DFT results

Compound & Symmetry & Theory & Remark & Mixing enthalpy with respect to Imm2 Ti3MoN2 and Imm2 Hf3MoN2 [meV per atom] \\
\hline
HfTi2MoN2 & C2 & rSCAN & doubtful: it includes the strain energy of another functional's geometry & 2.022 \\